First-principles data

When C8H12N4 (space group P-1, No. 2) (under uniaxial strain of -1.2% in the [001] direction) is calculated with GLLB-SC, the calculated smallest direct gap is 5.127 eV.

When Ir7Sb (space group Fm-3m, No. 225) is calculated with PET-OMat-S (machine-learned potential), the longitudinal speed of sound in a polycrystal is 5.001 km/s, the transverse speed of sound in a polycrystal is 2.765 km/s and the elastic Debye temperature is 370.8 K.